Calculated properties

transition-state theory on HSE06-D3(BJ)//r2SCAN+rVV10 predicts that the reaction BH2* → BH* + H* (decomposition of an adsorbed fragment; the group's H moves to a surface Si atom that is three or more bonds from its site, and its B atom bonds to a surface Si atom that is two bonds from its site) at the two atoms of one dimer (Si-BH2 and Si-H) on otherwise clean Si(001)-2×1 (2.36 nm² cell) (remark: r2SCAN+rVV10 missed its lab check on barriers; a bare dimer is flat rather than buckled in some state; a spin crossing wasn't calculated; a structure isn't fully relaxed; its electronic state is in doubt; the surface rearranged as it relaxed) has a log₁₀ of the first-order rate constant for barrier crossing at 400 °C, in s⁻¹ of -0.5, a log₁₀ of the first-order rate constant for barrier crossing at 600 °C, in s⁻¹ of 2.7, a log₁₀ of the first-order rate constant for barrier crossing at 800 °C, in s⁻¹ of 4.8 and a log₁₀ of the first-order rate constant for barrier crossing at 1000 °C, in s⁻¹ of 6.2.

transition-state theory on RPBE//r2SCAN+rVV10 gives the reaction O-Zr(NMe2)3* → O-ZrH(NMe2)2* + MeN=CH2 (β-hydride elimination; following O-H* + Zr(NMe2)4 → O-Zr(NMe2)3* + HNMe2; the grafted Zr is bonded to one O and one OH of the surface) on α-cristobalite SiO2(101) with 4.9 single silanols per nm² (1.63 nm² cell) (remark: not checked against measurements; the products lie above the transition state) a log₁₀ of the first-order rate constant for barrier crossing at 100 °C, in s⁻¹ of -9.7, a log₁₀ of the first-order rate constant for barrier crossing at 200 °C, in s⁻¹ of -5.1, a log₁₀ of the first-order rate constant for barrier crossing at 300 °C, in s⁻¹ of -2.0 and a log₁₀ of the first-order rate constant for barrier crossing at 400 °C, in s⁻¹ of 0.1.